Calculated properties

compound	symmetry	theory	result
Hf2Pt2InSb	I-42d	r²SCAN	energy above hull 0.0 meV/atom; cohesive energy 5.88 eV/atom; density 12.77 g/cm³; formation energy with spin-orbit coupling -1.039 eV/atom
tetragonal Ag3 Ba2 Mg1 Zn4	P-4m2	r²SCAN	interband ε2 (0.5 eV) 94; interband ε2 (0.75 eV) 54; interband ε2 (1 eV) 40; interband ε2 (1.25 eV) 29; interband ε2 (1.5 eV) 18; interband ε2 (2 eV) 8.9
trigonal Ag1 Br6 Hg1 Pa1	P-31c	r2SCAN+rVV10	mean Bader charge (Ag) 0.53 e; mean Bader charge (Hg) 0.06 e; mean Bader charge (Pa) 2.42 e; mean Bader charge (Br) -0.50 e
Cu7AlSe8	C2	HSE06	calculated band gap 0.00 eV
rhombohedral Al4 C6 Hf3	R-3m	r²SCAN	elastic constant (C11) 421 GPa; elastic constant (C12) 125 GPa; elastic constant (C13) 84.5 GPa; elastic constant (C33) 417 GPa; elastic constant (C44) 144 GPa; elastic constant (C14) -7.4 GPa
rhombohedral Cl1 H1 S1 Zr1	R3m	r2SCAN+rVV10	hole mass (in the ab plane) 0.67 m_e; hole mass (along c) 6.4 m_e
triclinic C14H26Cu2N4O10	P-1	r2SCAN+rVV10	formation energy -0.50 eV/atom
monoclinic In5 Ru2 Sc4	P2/m	r²SCAN	nearest neighbours (Sc–Ru) 2.59 Å; nearest neighbours (Ru–In) 2.81 Å; nearest neighbours (In–In) 2.98 Å
monoclinic B10 Dy3 Ni19	C2/m	r²SCAN	formation energy -0.45 eV/atom
tetragonal F2 Na2 O8 Si1 U2	I4_1/amd	r²SCAN	electron density of states mass 21 m_e; effective density of conduction states at 300 K 2.4e+21 per cm³; distance to the next conduction band 0.00 eV; hole mass 2.0 m_e; hole density of states mass 5.0 m_e; effective density of valence states at 300 K 2.8e+20 per cm³
Hf4In2CP	P-3m1	r²SCAN	colour CIELAB (L*) 76; colour CIELAB (a*) 1; colour CIELAB (b*) 2; colour CIELAB (C*) 2
triclinic Ir1 Pd1 Pt3	P-1	r²SCAN	electrons per atom (filled shells, Ir 5d) 7.8; band centre from the Fermi level (filled shells, Ir 5d) -3.47 eV; electrons per atom (filled shells, Pd 4d) 9.2; band centre from the Fermi level (filled shells, Pd 4d) -2.93 eV; electrons per atom (filled shells, Pt 5d) 8.9; band centre from the Fermi level (filled shells, Pt 5d) -3.60 eV